First-principles data

r²SCAN+rVV10 gives CH<sub>2</sub> on O-precovered Ru(0001) (quarter monolayer, hcp hollows, 2×2 periodicity) (undissociated, 0.99 molecules/nm²) a q<sub>ads</sub> (Bader, net) of -0.38 e, a Φ(with adsorbate) − Φ(without adsorbate) of -0.20 eV and an unsigned net spin moment of the adsorbate by Hirshfeld population analysis of 0.00 μ_B.